Computed values

Q: What does r²SCAN give for ScRhAl intermetallic (Imma, no. 74)?
A: The incompressibility is 140 GPa.

Q: What does r2SCAN+rVV10 give for F$_{4}$OOs (P2$_{1}$/c, no. 14)?
A: The incompressibility is 20 GPa.